LaIrAs (I41md): theory against experiment

Electron-phonon coupling. Calculations give 0.88 with linear response in PBEsol, 0.84 with PBEsol + SOC and 0.79 with r2SCAN meta-GGA. In the lab it is 0.58.

Band gap. Calculations give 0.00 eV with optB88-vdW, 0.00 eV with r²SCAN+rVV10, 0.00 eV with r2SCAN meta-GGA, 0.00 eV with vdW-DF-C09, 0.00 eV with SCAN, 0.00 eV with GGA-PBEsol, 0.00 eV with LAK, 0.00 eV with BLYP, 0.00 eV with MS0, 0.00 eV with MN15-L, 0.00 eV with revTPSS, 0.00 eV with HSE06 hybrid DFT, 0.00 eV with vdW-DF-cx and 0.00 eV with v2-sregTM. Experiment gives 0 eV (a metal, no gap).

Superconducting temperature. Calculations give 4.6 K with PBEsol + SOC, by McMillan's formula, 4.3 K with r²SCAN, by Allen and Dynes formula, 4.4 K with PBEsol + SOC, 4.6 K with anisotropic Eliashberg theory in PBEsol, 3.9 K with r2SCAN meta-GGA, 4.1 K with r²SCAN, by McMillan's formula, 4.5 K with isotropic Eliashberg theory in PBEsol and 4.8 K with PBEsol + SOC, by Allen and Dynes formula. Measurements give 3.1 K.